Crystal  Space group  Theory  Result
Ta6CN2  P-31m, #162  DFT-r2SCAN  density ρ 15.46 g/cm3; E_hull (compound itself excluded from the hull) 21 meV/atom; cohesive energy 8.12 eV/atom; electronic DOS g(E_F) 0.30 per eV per atom
Nb2W5C4O2N2  P63/mmc  DFT-r2SCAN  density ρ 12.39 g/cm3; E_hull (compound itself excluded from the hull) 88 meV/atom; cohesive energy 7.38 eV/atom; electronic DOS g(E_F) 0.23 per eV per atom
LaYO2(CN2)  P2/m, #10  r2SCAN+rVV10  density ρ 4.73 g/cm3; E_hull (compound itself excluded from the hull) 16 meV/atom; cohesive energy 6.89 eV/atom
Ag3Ga2O6  C2/m  DFT-r2SCAN  density ρ 6.80 g/cm3; cohesive energy 3.77 eV/atom; electronic DOS g(E_F) 0.191 per eV per atom